Relaxed structures from a DFT study of the Zn vacancy at the Se core of the 30° Shockley partial in ZnSe (F-43m)

They can include metastable forms and reference structures, such as a clean host or a free molecule. Learned potentials proposed many of the starting structures, and made any amorphous part.

The defect in the dipole's cell (Se288Zn287, charge +2), relaxed in r2SCAN:
575
Lattice="21.4935 -19.6491 0.9503 20.2659 19.6491 -1.1305 0 0 16.0278" pbc="T T T"
Se 11.004 9.385 -0.528
Zn 27.227 10.212 -0.526
Se 27.227 12.645 -0.495
Se 15.69 6.109 -0.371
Zn 24.95 6.956 -0.409
Se 17.982 9.381 -0.372
Se 24.926 9.395 -0.431
Zn 13.329 10.188 -0.433
Zn 20.294 10.198 -0.373
Se 13.354 12.661 -0.43
Se 20.296 12.652 -0.353
Zn 15.684 13.465 -0.361
Zn 22.605 13.472 -0.391
Zn 22.723 3.681 -0.261
Se 22.657 6.125 -0.345
Zn 18.003 6.925 -0.337
Se 22.619 15.923 -0.321
Zn 18.069 16.764 -0.271
Se 20.434 2.851 -0.238
Se 25.241 -0.425 -0.06
Zn 13.89 0.42 -0.074
Zn 20.627 0.408 -0.065
Zn 27.488 0.46 -0.087
Se 18.342 -0.421 -0.043
Se 23.115 -3.683 0.105
Zn 18.484 -2.869 0.104
Zn 25.426 -2.882 0.131
Se 16.194 -3.713 0.181
Se 30.203 -3.624 0.24
Zn 11.658 -3.1 0.25
Se 27.862 -6.945 0.259
Zn 30.184 -6.126 0.333
Se 13.937 -7.01 0.362
Zn 9.302 -6.322 0.499
Se 9.363 -3.901 0.51
Zn 32.556 -2.912 0.579
Se 37.23 -3.718 0.662
Zn 4.65 -2.903 0.736
Se 39.7 -0.423 0.803
Se 4.652 -0.441 0.867
Se 32.774 -0.416 0.861
Zn 37.418 0.418 0.857
Zn 2.412 0.462 0.953
Se 37.586 2.868 1.062
Zn 5.126 3.675 1.179
Zn 33.084 3.788 1.207
Se 33.067 6.205 1.276
Zn 30.743 0.664 1.411
Se 9.957 2.816 1.392
Zn 7.513 6.91 1.397
Se 30.755 3.03 1.458
Se 12.197 6.103 1.54
Zn 28.411 7.015 1.461
Se 28.407 9.443 1.469
Zn 26.068 13.465 1.517
Zn 12.288 3.642 1.597
Se 26.129 6.154 1.592
Zn 14.516 6.923 1.62
Se 14.502 9.385 1.58
Se 21.462 9.391 1.629
Zn 16.822 10.196 1.629
Zn 23.767 10.212 1.581
Se 16.837 12.657 1.644
Se 23.763 12.659 1.601
Se 8.109 -0.639 1.736
Zn 10.319 0.45 1.695
Se 16.954 2.856 1.733
Zn 26.159 3.719 1.669
Se 19.186 6.123 1.673
Zn 21.49 6.943 1.659
Zn 19.156 13.477 1.657
Se 19.2 15.934 1.727
Zn 21.515 16.773 1.702
Se 23.895 2.856 1.754
Zn 19.26 3.673 1.754
Se 28.705 -0.408 1.944
Zn 17.171 0.419 1.94
Zn 24.067 0.414 1.931
Se 14.879 -0.429 1.994
Se 21.786 -0.42 1.956
Se 24.251 -16.76 2.111
Zn 19.642 -15.94 2.134
Se 19.636 -3.683 2.122
Zn 21.939 -2.871 2.102
Se 19.701 -13.49 2.213
Se 26.663 -13.518 2.232
Zn 22.025 -12.671 2.192
Se 22.039 -10.214 2.219
Zn 24.362 -9.408 2.232
Se 24.351 -6.944 2.202
Zn 19.699 -6.136 2.196
Zn 26.672 -6.147 2.246
Se 26.635 -3.672 2.158
Zn 15.03 -2.878 2.164
Zn 28.959 -2.894 2.2
Zn 15.127 -12.656 2.302
Se 29.019 -10.259 2.324
Se 15.109 -10.222 2.349
Zn 17.42 -9.4 2.262
Se 17.39 -6.953 2.253
Se 12.745 -3.74 2.31
Zn 31.337 -9.434 2.409
Se 31.353 -6.948 2.356
Zn 12.759 -6.19 2.355
Zn 8.144 -3.069 2.432
Zn 10.461 -9.422 2.488
Se 10.449 -6.987 2.533
Zn 33.689 -6.176 2.52
Se 33.737 -3.696 2.585
Se 5.817 -3.736 2.699
Zn 36.09 -2.899 2.672
Zn 5.906 0.453 2.75
Zn 40.837 0.425 2.834
Se 36.246 -0.432 2.851
Zn 33.999 0.463 2.886
Se 1.358 -0.418 2.968
Zn 36.482 3.719 3.082
Se 6.348 2.824 3.173
Se 34.157 2.891 3.19
Zn 31.911 7.017 3.297
Zn 8.746 3.57 3.385
Se 8.689 6.056 3.408
Zn 29.554 3.823 3.477
Se 29.591 6.233 3.453
Zn 11.009 6.906 3.527
Se 11.009 9.385 3.476
Zn 27.24 10.256 3.482
Se 27.234 12.697 3.513
Se 15.701 6.126 3.639
Zn 24.958 6.974 3.6
Se 17.993 9.393 3.636
Se 24.941 9.416 3.578
Zn 13.334 10.193 3.576
Zn 20.306 10.213 3.635
Se 13.357 12.665 3.579
Zn 15.687 13.468 3.65
Zn 22.629 13.496 3.618
Se 13.464 2.857 3.661
Se 27.332 2.889 3.679
Zn 15.781 3.672 3.726
Zn 22.725 3.688 3.749
Se 22.665 6.134 3.665
Zn 18.016 6.938 3.671
Se 20.317 12.668 3.653
Se 22.679 15.951 3.679
Zn 18.075 16.762 3.744
Se 11.373 -0.44 3.781
Se 20.435 2.857 3.775
Zn 20.606 0.412 3.941
Zn 27.487 0.464 3.924
Se 18.313 -0.413 3.963
Se 25.24 -0.422 3.956
Zn 13.671 0.427 3.951
Se 20.774 -16.774 4.13
Zn 23.102 -15.939 4.116
Se 23.115 -3.681 4.122
Zn 18.459 -2.861 4.114
Zn 25.426 -2.88 4.142
Se 23.173 -13.487 4.194
Zn 18.568 -12.663 4.229
Zn 25.502 -12.679 4.222
Se 25.53 -10.217 4.24
Zn 20.885 -9.399 4.227
Se 20.859 -6.944 4.207
Zn 23.175 -6.141 4.201
Se 16.158 -3.68 4.186
Se 30.205 -3.622 4.246
Se 16.248 -13.486 4.299
Se 18.567 -10.213 4.265
Zn 27.857 -9.414 4.306
Se 27.864 -6.937 4.262
Zn 16.221 -6.13 4.253
Zn 30.187 -6.124 4.34
Zn 11.52 -2.879 4.253
Zn 13.946 -9.397 4.356
Se 13.917 -6.957 4.361
Se 11.63 -10.203 4.475
Zn 9.263 -6.101 4.518
Se 9.215 -3.634 4.532
Zn 32.558 -2.912 4.587
Se 37.235 -3.716 4.672
Zn 4.727 -2.868 4.743
Se 4.911 -0.41 4.821
Se 39.702 -0.427 4.831
Se 32.775 -0.415 4.867
Zn 2.598 0.423 4.933
Zn 37.421 0.416 4.873
Se 37.594 2.864 5.069
Zn 5.133 3.681 5.166
Zn 33.087 3.8 5.215
Se 33.069 6.218 5.284
Zn 30.747 0.672 5.417
Zn 7.513 6.933 5.378
Se 9.93 2.834 5.46
Se 30.758 3.038 5.464
Zn 28.411 7.032 5.466
Se 28.406 9.461 5.474
Zn 26.081 13.508 5.535
Zn 12.251 3.668 5.63
Se 12.198 6.125 5.558
Se 26.131 6.161 5.6
Zn 14.521 6.932 5.631
Se 14.508 9.394 5.589
Se 21.469 9.4 5.637
Zn 16.829 10.203 5.637
Zn 23.774 10.229 5.588
Se 23.777 12.677 5.612
Zn 26.156 3.724 5.676
Se 19.188 6.128 5.683
Zn 21.492 6.95 5.667
Se 16.85 12.665 5.651
Zn 19.171 13.486 5.664
Se 19.232 15.944 5.731
Zn 21.556 16.786 5.706
Zn 10.262 0.411 5.802
Se 16.953 2.861 5.755
Se 23.891 2.857 5.764
Zn 19.257 3.677 5.768
Se 28.711 -0.404 5.949
Zn 17.118 0.414 5.937
Zn 24.047 0.414 5.939
Se 14.818 -0.399 5.982
Se 21.759 -0.417 5.968
Se 24.281 -16.775 6.096
Zn 19.651 -15.945 6.147
Se 19.611 -3.674 6.134
Zn 21.921 -2.868 6.11
Se 19.709 -13.495 6.221
Se 26.67 -13.507 6.214
Zn 22.031 -12.671 6.204
Se 22.048 -10.216 6.226
Zn 24.369 -9.41 6.242
Se 24.358 -6.946 6.209
Zn 19.687 -6.127 6.206
Se 26.64 -3.672 6.164
Zn 28.963 -2.892 6.207
Zn 14.962 -2.846 6.165
Zn 15.123 -12.625 6.311
Se 29.02 -10.242 6.317
Zn 17.413 -9.38 6.271
Se 17.372 -6.93 6.263
Zn 26.677 -6.146 6.253
Se 12.666 -3.673 6.277
Se 15.096 -10.185 6.36
Zn 31.343 -9.433 6.417
Se 31.356 -6.947 6.363
Zn 12.735 -6.117 6.35
Zn 10.449 -9.37 6.473
Se 10.425 -6.929 6.5
Zn 33.692 -6.175 6.529
Se 33.739 -3.695 6.593
Zn 8.119 -2.833 6.644
Se 5.833 -3.696 6.734
Zn 36.093 -2.901 6.681
Se 8.206 -0.409 6.84
Zn 40.911 0.417 6.825
Se 36.245 -0.433 6.861
Zn 5.972 0.485 6.888
Zn 33.999 0.463 6.892
Se 1.455 -0.406 6.95
Zn 36.486 3.716 7.083
Se 6.283 2.907 7.188
Se 34.161 2.89 7.192
Zn 31.909 7.045 7.296
Zn 8.66 3.681 7.39
Se 8.668 6.14 7.403
Zn 29.556 3.832 7.481
Se 29.593 6.243 7.455
Se 11.012 9.393 7.489
Zn 27.232 10.254 7.491
Se 27.23 12.69 7.524
Zn 11.007 6.914 7.552
Zn 24.951 6.971 7.607
Se 17.992 9.393 7.644
Se 24.935 9.413 7.586
Zn 13.337 10.194 7.588
Zn 20.305 10.214 7.642
Se 13.362 12.667 7.587
Zn 22.634 13.502 7.628
Se 13.45 2.859 7.671
Se 27.335 2.893 7.682
Zn 15.758 3.679 7.74
Se 15.694 6.13 7.651
Se 22.659 6.129 7.674
Zn 18.009 6.938 7.68
Se 20.321 12.669 7.662
Zn 15.692 13.469 7.656
Se 22.686 15.954 7.697
Zn 18.089 16.765 7.744
Se 20.421 2.851 7.789
Zn 22.713 3.681 7.759
Se 11.447 -0.419 7.885
Zn 27.489 0.467 7.925
Se 18.245 -0.405 7.986
Se 25.244 -0.424 7.951
Zn 13.697 0.433 8.019
Zn 20.554 0.403 7.951
Se 20.799 -16.779 8.133
Zn 23.132 -15.953 8.117
Se 23.118 -3.685 8.118
Zn 18.413 -2.852 8.12
Zn 25.428 -2.882 8.145
Se 23.188 -13.496 8.196
Zn 18.573 -12.666 8.231
Zn 25.519 -12.691 8.229
Se 25.536 -10.224 8.246
Zn 20.89 -9.403 8.23
Se 20.865 -6.949 8.202
Zn 23.179 -6.144 8.204
Se 16.099 -3.65 8.195
Se 16.254 -13.49 8.29
Se 18.574 -10.217 8.258
Zn 27.861 -9.417 8.314
Se 27.866 -6.938 8.269
Zn 16.19 -6.102 8.259
Zn 30.188 -6.123 8.346
Se 30.206 -3.622 8.253
Zn 11.512 -2.829 8.299
Zn 13.925 -9.34 8.363
Se 13.871 -6.889 8.378
Se 11.617 -10.171 8.465
Zn 9.273 -6.151 8.538
Se 9.259 -3.722 8.59
Zn 32.558 -2.911 8.593
Se 37.245 -3.714 8.677
Zn 4.732 -2.839 8.771
Se 39.727 -0.423 8.815
Se 4.907 -0.391 8.919
Se 32.771 -0.415 8.871
Zn 37.44 0.417 8.869
Zn 2.613 0.428 8.985
Zn 9.376 0.357 8.995
Se 37.601 2.865 9.072
Zn 5.129 3.69 9.219
Zn 33.086 3.793 9.212
Se 33.068 6.211 9.272
Zn 30.741 0.669 9.418
Se 9.784 2.805 9.385
Zn 7.51 6.943 9.411
Se 30.756 3.034 9.465
Zn 28.411 7.029 9.472
Se 28.409 9.457 9.479
Zn 26.083 13.509 9.544
Zn 12.138 3.556 9.614
Se 12.161 6.053 9.57
Se 26.131 6.159 9.604
Zn 14.478 6.891 9.643
Se 14.494 9.364 9.598
Se 21.462 9.392 9.644
Zn 16.813 10.185 9.644
Zn 23.767 10.225 9.596
Se 23.777 12.673 9.622
Zn 26.158 3.722 9.68
Se 19.175 6.114 9.691
Zn 21.48 6.941 9.674
Se 16.842 12.65 9.659
Zn 19.162 13.477 9.67
Se 19.222 15.936 9.739
Zn 21.545 16.777 9.712
Se 16.92 2.845 9.768
Se 23.894 2.855 9.766
Zn 19.231 3.661 9.78
Se 21.776 -0.425 9.945
Zn 24.058 0.411 9.933
Se 28.707 -0.407 9.953
Zn 17.036 0.399 9.987
Se 24.275 -16.767 10.119
Zn 19.661 -15.948 10.146
Se 19.619 -3.685 10.109
Zn 21.925 -2.876 10.104
Se 14.708 -0.387 10.124
Se 19.714 -13.497 10.224
Se 26.668 -13.497 10.241
Zn 22.039 -12.679 10.206
Se 22.049 -10.221 10.231
Zn 24.372 -9.416 10.248
Se 24.358 -6.951 10.215
Se 17.38 -6.946 10.236
Zn 19.691 -6.136 10.197
Se 26.639 -3.675 10.169
Zn 28.962 -2.894 10.213
Zn 14.923 -2.828 10.2
Zn 15.125 -12.644 10.299
Se 15.105 -10.208 10.324
Se 29.018 -10.231 10.333
Zn 17.419 -9.392 10.261
Zn 26.677 -6.15 10.261
Zn 31.341 -9.425 10.425
Se 31.356 -6.941 10.37
Zn 12.7 -6.035 10.394
Se 12.597 -3.567 10.406
Zn 10.456 -9.378 10.49
Se 10.427 -6.94 10.535
Zn 33.693 -6.173 10.534
Se 33.74 -3.693 10.597
Zn 8.155 -2.813 10.62
Se 5.859 -3.701 10.746
Zn 36.093 -2.898 10.681
Zn 40.891 0.42 10.833
Se 36.245 -0.43 10.853
Zn 6.201 0.394 10.927
Zn 33.998 0.465 10.892
Se 8.455 -0.471 11.026
Se 1.424 -0.414 10.962
Zn 36.485 3.717 11.085
Se 6.3 2.857 11.205
Se 34.158 2.892 11.195
Zn 31.911 7.001 11.295
Se 8.666 6.102 11.412
Zn 8.683 3.606 11.456
Zn 29.553 3.816 11.485
Se 29.588 6.225 11.459
Zn 10.986 6.907 11.547
Se 11.007 9.389 11.49
Zn 27.232 10.238 11.495
Se 27.225 12.672 11.534
Zn 24.951 6.964 11.61
Se 17.976 9.368 11.649
Se 24.931 9.405 11.59
Zn 13.33 10.189 11.59
Zn 20.289 10.199 11.647
Se 13.356 12.662 11.592
Zn 22.621 13.491 11.631
Se 13.343 2.76 11.691
Se 27.331 2.884 11.687
Zn 15.669 3.606 11.74
Se 15.662 6.074 11.656
Se 22.658 6.126 11.677
Zn 17.978 6.907 11.683
Se 20.309 12.656 11.668
Zn 15.685 13.465 11.66
Se 22.674 15.944 11.704
Zn 18.071 16.761 11.745
Se 20.432 2.848 11.786
Zn 22.721 3.682 11.761
Se 18.329 -0.429 11.936
Zn 20.614 0.404 11.932
Zn 27.486 0.46 11.932
Se 25.239 -0.427 11.956
Se 20.789 -16.777 12.145
Zn 23.122 -15.951 12.128
Se 23.115 -3.687 12.121
Zn 18.454 -2.876 12.108
Se 23.184 -13.494 12.209
Zn 18.57 -12.667 12.232
Zn 25.517 -12.687 12.248
Zn 20.886 -9.405 12.232
Se 20.859 -6.949 12.205
Zn 16.221 -6.149 12.246
Zn 23.175 -6.147 12.209
Se 16.159 -3.704 12.153
Zn 25.425 -2.885 12.15
Zn 13.498 0.347 12.248
Se 16.248 -13.488 12.292
Se 18.567 -10.217 12.261
Se 25.534 -10.221 12.261
Zn 13.946 -9.419 12.334
Zn 27.861 -9.418 12.331
Se 13.919 -6.983 12.311
Se 27.864 -6.939 12.28
Se 30.205 -3.621 12.26
Zn 30.187 -6.123 12.354
Se 11.63 -10.222 12.457
Zn 9.265 -6.156 12.565
Se 9.232 -3.728 12.648
Zn 11.519 -2.858 12.564
Zn 32.558 -2.911 12.599
Se 37.232 -3.719 12.682
Zn 4.726 -2.867 12.763
Se 39.694 -0.426 12.811
Se 4.9 -0.416 12.893
Se 32.775 -0.415 12.876
Zn 37.415 0.419 12.871
Zn 2.601 0.424 12.97
Se 37.59 2.867 13.079
Zn 5.129 3.663 13.202
Zn 33.085 3.788 13.223
Se 11.28 -0.486 13.315
Se 33.065 6.205 13.289
Zn 30.743 0.664 13.426
Se 9.814 2.717 13.408
Zn 7.521 6.914 13.413
Se 30.755 3.03 13.474
Zn 28.405 7 13.478
Se 28.398 9.424 13.484
Zn 26.062 13.46 13.548
Zn 12.042 3.62 13.596
Se 12.173 6.093 13.567
Se 26.123 6.145 13.61
Zn 14.49 6.903 13.643
Se 14.496 9.372 13.601
Se 21.455 9.386 13.649
Zn 16.814 10.187 13.648
Zn 23.76 10.207 13.599
Se 23.755 12.652 13.627
Se 16.945 2.846 13.75
Zn 26.156 3.711 13.687
Se 19.177 6.118 13.691
Zn 21.482 6.938 13.677
Se 16.835 12.65 13.663
Zn 19.153 13.474 13.673
Se 19.2 15.932 13.742
Zn 21.516 16.776 13.707
Se 23.892 2.85 13.772
Zn 19.248 3.672 13.772
Zn 17.243 0.42 13.941
Zn 24.06 0.407 13.944
Se 14.998 -0.483 14.007
Se 21.777 -0.423 13.961
Se 28.706 -0.409 13.961
Se 24.268 -16.775 14.13
Se 19.627 -3.687 14.123
Zn 21.932 -2.874 14.112
Zn 19.649 -15.943 14.152
Se 19.705 -13.492 14.231
Zn 22.029 -12.672 14.211
Se 22.042 -10.216 14.238
Se 24.353 -6.948 14.223
Zn 19.693 -6.139 14.208
Se 26.636 -3.675 14.177
Zn 15.058 -2.928 14.191
Zn 28.96 -2.895 14.22
Se 26.671 -13.519 14.251
Zn 15.123 -12.649 14.31
Se 29.018 -10.252 14.345
Se 15.099 -10.213 14.343
Zn 17.415 -9.401 14.272
Zn 24.367 -9.412 14.258
Se 17.381 -6.954 14.253
Zn 26.674 -6.15 14.27
Se 12.822 -3.896 14.323
Zn 31.337 -9.434 14.429
Se 31.353 -6.947 14.377
Zn 12.785 -6.316 14.364
Zn 10.458 -9.47 14.481
Se 10.458 -7.047 14.501
Zn 33.689 -6.176 14.54
Se 33.735 -3.695 14.605
Zn 8.099 -2.965 14.693
Zn 36.089 -2.899 14.689
Se 5.795 -3.75 14.766
Zn 40.844 0.424 14.822
Se 1.369 -0.414 14.935
Se 36.243 -0.431 14.865
Zn 33.996 0.462 14.904
Zn 5.893 0.398 14.975
Zn 36.48 3.716 15.096
Se 6.275 2.831 15.221
Se 34.154 2.889 15.207
Zn 8.674 3.593 15.292
Zn 31.91 7.003 15.316
Se 8.125 -0.553 15.356
Se 8.668 6.075 15.444
Zn 29.555 3.814 15.496
Se 29.588 6.223 15.471
Zn 10.99 6.904 15.544
Se 13.439 2.813 15.637
Se 11.681 -0.66 15.747
Se 27.332 2.885 15.697
Zn 15.744 3.654 15.731
Zn 23.109 -15.943 16.129
Se 20.777 -16.774 16.151
Se 23.177 -13.489 16.213
Zn 18.565 -12.666 16.243
Zn 25.513 -12.694 16.246
Zn 20.882 -9.402 16.242
Se 20.858 -6.947 16.218
Zn 23.174 -6.142 16.217
Se 16.245 -13.49 16.306
Se 18.564 -10.217 16.274
Se 25.531 -10.227 16.267
Zn 27.859 -9.426 16.335
Zn 16.234 -6.161 16.273
Zn 13.951 -9.444 16.377
Se 11.624 -10.219 16.49
